Within PBEsol on HSE06 geometries, the Cd$_\text{Ga}$–In$_\text{Ga}$ pair in gallium nitride (GaN) (charge 0, spin 1/2, about Cs symmetry, nucleus: Ga with 4 N at 1.93 to 1.95 Å, 1.94 Å from the atom with the most spin) is found to have a ⁶⁹Ga nuclear quadrupole coupling eQV_zz/h of 9.10 MHz and a Voronoi atomic spin population ρ of -0.002 electrons.
Within PBEsol on HSE06 geometries, Ga on Al's site next to a vacancy of Al in wurtzite AlN (P63mc) (charge 0, spin 3/2, about Cs symmetry, nucleus: Ga with 4 N at 1.92 to 1.95 Å, part of the defect, 3.75 Å from the atom with the most spin) is found to have a ⁶⁹Ga nuclear quadrupole coupling eQV_zz/h of -7.89 MHz and a Voronoi atomic spin population ρ of 0.002 electrons.
Ga-site Tc in beta-Ga₂O₃ (charge +3, spin 1/2, on the Ga site with 4 O at a mean 1.84 Å, about Cs symmetry, nucleus: Ga with 6 O at 1.90 to 2.23 Å, 3.55 Å from the atom with the most spin, mean of 2 alike) was studied in DFT-HSE06, where its ⁶⁹Ga nuclear quadrupole coupling eQV_zz/h equals 23.0 MHz, its electric field gradient asymmetry parameter equals 0.56, its Voronoi atomic spin population ρ equals 0.005 electrons, its site-projected net spin of s character (PAW sphere) equals 0.001 electrons, its net p-electron spin within the atom's projector augmented-wave sphere equals 0.002 electrons and its d-orbital spin population in the atom's PAW sphere equals 0.002 electrons.
The Ga$_\text{Al}$–Mg$_\text{Al}$ pair in theta-alumina (C2/m, No. 12) (charge 0, spin 1/2, on the Al site with 4 O at a mean 1.77 Å and the Al site with 6 O at a mean 1.93 Å, about C1 symmetry, nucleus: Ga with 4 O at 1.82 to 1.84 Å, part of the defect, 4.23 Å from the atom with the most spin) was studied in r²SCAN on HSE06 geometries (remark: HSE06, which gave the structure, may spread the hole too far), where its ⁶⁹Ga nuclear quadrupole coupling eQV_zz/h equals 16.5 MHz and its Voronoi atomic spin population ρ equals -0.001 electrons.
Be on Si's site next to Ga on Si's site in 4H-SiC (P63mc) (4H polytype, charge 0, spin 1/2, on the hexagonal site of Si and the hexagonal site of Si, about C1 symmetry, nucleus: Ga with 4 C at 1.97 to 2.09 Å, part of the defect, 3.57 Å from the atom with the most spin) was studied in DD-PBE0 on HSE06 geometries (remark: not fully relaxed; probably depends on the cell's size), where its ⁶⁹Ga nuclear quadrupole coupling eQV_zz/h equals 36.2 MHz and its Voronoi atomic spin population ρ equals 0.004 electrons.
Within PBEsol on HSE06 geometries, the Ga$_\text{Zr}$–La$_\text{Zr}$ pair in m-zirconia (charge -1, spin 1/2, about C1 symmetry, nucleus: Ga with 5 O at 1.91 to 2.05 Å, part of the defect, 2.89 Å from the atom with the most spin) (remark: this charge is never the stable one) is found to have a ⁶⁹Ga nuclear quadrupole coupling eQV_zz/h of -11.5 MHz and a Voronoi atomic spin population ρ of -0.003 electrons.